With LDA, we obtain for hexagonal cesium telluride (Cs2Te) (P63/mmc) a crystallographic density D_x of 5.072 g/cm3, a mean nearest-neighbor separation of 3.677 Å, a cell length a of 6.161 Å, a unit-cell parameter c of 7.836 Å and a mean first-shell distance at the Cs site of 3.978 Å. Experimentally, Cs2Te (Pnma) has a density of 4.3 g/cm³ (pycnometric).
Calculations on D019 Fe3Sn (P63/mmc) (spins alternating (0001) planes) with AM05 (remark: doubtful: it includes the strain energy of another functional's geometry) yield a ΔE relative to the FM-initialized calculation of 167.1 meV per Fe atom.